[ωB97M-V/SMD//B3LYP-D4 with no outer waters] aqueous [TiO(C2H4NO2)(OH)3(H2O)]²⁻ ion, distorted octahedral, singlet, ligand bound by 1 amine N; ligand, in any protonation state: glycinate: Wiberg bond order from Ti to the ligand's amine N = 0.29, Wiberg bond order from Ti to oxo = 1.73, lowest Wiberg bond order from Ti to hydroxide = 0.63, highest Wiberg bond order from Ti to hydroxide = 0.66, Wiberg bond order from Ti to water = 0.10